First-principles data

gallium iodate [No. 173], (11-20) surface plane, terminated by half a layer of Ga, with O beneath, from the bulk band edges
functional: HSE06 hybrid DFT
ionization energy: 8.81 eV

CaV2O4 [No. 20], (110) surface plane, O-terminated, with 2 V beneath, from the bulk band edges
functional: r2SCAN+U
ionization energy: 4.08 eV

tripotassium hydrogen diselenate [No. 15], (100) surface plane, K-terminated, with 2 O beneath, from the bulk band edges
functional: HSE06 hybrid DFT
ionization energy: 6.83 eV

orthorhombic zinc monoantimonide [No. 61], (100) surface plane, Sb-terminated, with Zn beneath, from the bulk band edges
functional: r2SCAN meta-GGA
ionization energy: 4.61 eV

Ruddlesden-Popper barium orthostannate [No. 139], (100) surface plane, Ba2SnO4-terminated, with Ba2SnO4 beneath, from the bulk band edges
functional: r2SCAN meta-GGA
ionization energy: 4.62 eV

YPSe3S [P-1], (011) surface, ending in Se over S, from the bulk band edges
functional: HSE06 hybrid DFT
ionization energy: 6.37 eV

SrGe2F6 [No. 12], (110) surface plane, F-terminated, with Sr beneath, from the bulk band edges
functional: HSE06 hybrid DFT
ionization energy: 6.19 eV

Nb2RuPtSn2 [No. 122], (110) surface plane, Nb2RuPtSn2-terminated, with Nb2RuPtSn2 beneath, from the bulk band edges
functional: HSE06 hybrid DFT
ionization energy: 4.75 eV

TlTbSe2 [No. 166], (0001) surface plane, terminated by half a layer of Tl, with Se beneath, from the bulk band edges
functional: HSE06 hybrid DFT
remark: 4f levels left out
ionization energy: 3.77 eV

BaLaAgS3 [Cmcm], (011) surface, ending in Ag over S, from the bulk band edges
functional: r2SCAN+rVV10
ionization energy: 5.73 eV

FeNbF6 [No. 2], (01-1) surface plane, F-terminated, with 2 F beneath, from the bulk band edges
functional: r2SCAN+U
ionization energy: 5.16 eV

MnGa2F6 [No. 15], (110) surface plane, F-terminated, with Ga and F beneath, from the bulk band edges
functional: r2SCAN+U
ionization energy: 8.00 eV